HfPSe (Immm) by HSE => density of states within about 0.2 eV of the Fermi energy 0.137 states/eV per atom
ordered In0.75Al0.25P (#121), ε_biax = -2.4% in the (100) plane by GGA-PBEsol (remark: doubtful) => orientationally averaged electronic relative permittivity εr,∞ 10.19, long-wavelength index of refraction (isotropic average) 3.192
ordered Mg0.75Zn0.25O (#156) by WC => ΔEf -2.4 eV atom⁻¹
MgRh2Si (#123) by GGA-PBEsol => bulk elastic modulus 159 GPa
Cl2GaI (#2), under an applied pressure of 1 GPa by r2SCAN+D3(BJ) (remark: without LO-TO splitting) => maximum zone-center phonon frequency (no LO-TO splitting) 420 cm^-1
Rb4RuO4 (C2/m) by vdW-DF-cx => total magnetic moment per atom 0.2 μB/atom
FeTa2V2W (#99) by r²SCAN (remark: doubtful) => V/N 15 A^3/atom
tetragonal AgGaS2, +2.4% strain applied along the [110] axis by HSE => a-axis lattice constant 5.842 Å, cell length c 10.28 Å, crystallographic density Dx 4.578 g/cc, mean nearest-neighbour distance 2.362 Å, minimum first-shell distance around S 2.291 Å, distance from sulfur to the furthest atom in its first coordination sphere 2.600 Å; vs experiment: unstrained AgGaS2 (chalcopyrite, I-42d): a = 5.756, c = 10.299 Å (301 K, X-ray powder diffraction), density 4.7 g/cm³ (298 K)
O6PbSc2Sn (#148) by M06-SX => theoretical min. direct gap 4.882 eV
ordered Hf0.25Zr0.75O2 (#21) by PET-MAD-S 1.6 (machine-learned potential) => VRH shear modulus G 29.38 GPa, VRH Young's modulus 83.50 GPa, ν_VRH 0.421, longitudinal wave speed cL in a polycrystal 6.197 km s⁻¹, polycrystalline transverse sound velocity 2.288 km s⁻¹, Debye temperature ΘD from the average sound velocity 318.6 K
SbRh3 (Pm-3m), +2.4% biaxial strain in the (001) plane, other dimensions held by PET-OMat-S (machine-learned potential) (remark: without LO-TO splitting) => maximum zone-center phonon frequency (no LO-TO splitting) 192 cm^-1
As2LaLi3 (#164) by HSE => theoretical band-gap energy 0.9 eV
Al6LuTi (#187) by PET-OMat-S (machine-learned potential) => bulk elastic modulus 83 GPa
AuMg3Rh2 (#65), keeping the Mg3Rh2Ni lattice by r²SCAN => theoretical band-gap energy 0.0 eV
TiPdIrAu (I-4m2) by HSE => density of states within about 0.2 eV of the Fermi energy 0.319 states/eV per atom, mean magnitude of the group velocity on the Fermi surface 6.098 10⁵ m/s
MoS5SeTi2 (#8) by rVV10 => bulk elastic modulus 50 GPa
As3Cu2PY2Zn2 (#8), ε_biax = -2% in the (001) plane by GGA-PBEsol (remark: without LO-TO splitting) => maximum zone-center phonon frequency (no LO-TO splitting) 298 cm^-1
AlAs4BGa2 (#156) by r²SCAN => ΔEf -0.2 eV atom⁻¹
BCo2SiY (#107) by LDA => density of states within about 0.2 eV of the Fermi energy 0.421 states/eV per atom
Ba3OS2 (#164) by HSE => V/N 28 A^3/atom
ordered Mg0.25Cd0.75S (#156) by HSE (remark: without LO-TO splitting) => maximum zone-center phonon frequency (no LO-TO splitting) 362 cm^-1
Ge3NiPd2Ti3 (#38) by HSE => V/N 15 A^3/atom
Hf3Se2 (#139), +1% strain applied along the [110] axis by rVV10 => V/N 22 A^3/atom
Zn2TiO4 (Imma), on the lattice of Zn2HfO4 by BLYP => theoretical min. direct gap 1.991 eV; vs experiment: unstrained Zn2TiO4 (cubic inverse spinel, Fd-3m): optical gap 3.56 eV (direct Tauc plot, phase assigned within multiphase powder, diffuse reflectance Tauc plot)
As2Ca2Mn3O2 (#119) by PBEsol+DMFT => maximum dynamically screened moment of a d shell in the paramagnetic state 4.476 μ_B, highest instantaneous on-site magnetic moment of the d electrons 4.534 μ_B
Br2Li4O (#139), +0.75% strain applied along the [110] axis by LAK => V/N 15 A^3/atom
Rh3Sn (#139), -3% biaxial strain in (100), no Poisson relaxation by rMS-RPBEl => theoretical band-gap energy 0.0 eV
AlAs2B3P2 (#156) by rev-vdW-DF2 => density of states within about 0.2 eV of the Fermi energy 0.184 states/eV per atom
GaIn3NSb3 (#160) by r²SCAN => lowest optical-branch frequency at the BZ center (negative for an imaginary mode) 27.37 cm^-1
ordered NbW0.5Mo0.5 (#225) by SCAN => density of states within about 0.2 eV of the Fermi energy 0.564 states/eV per atom, mean magnitude of the group velocity on the Fermi surface 8.357 10⁵ m/s
BeSe (P4/nmm), -0.5% uniaxial strain along [100] by GFN1-xTB (tight binding) => energy difference ΔE with respect to the unstrained lattice 0.146 meV atom⁻¹, tension-positive uniaxial stress -0.543 GPa
AlGa3PSb3 (#160) by HSE => hole effective mass (harmonic mean over directions) 0.139 mₑ, enthalpy of mixing ΔH_mix from the P-43m end members Ga4Sb3P and Al4Sb3P 2.232 meV atom⁻¹